Calculated properties

HSE gives Ti$_{6}$HfNb$_{2}$In$_{3}$ [No. 65] a near-Fermi-level density of states (DOS, window half-width ≈ 0.4 eV) of 0.746 states/eV per atom, a frequency of the highest optical mode at Γ in the computed cell of 253.9 cm⁻¹ and a mixing enthalpy with respect to P4/mmm Ti$_{2}$NbIn and P4/mmm Ti$_{2}$HfIn of 13.27 meV/atom.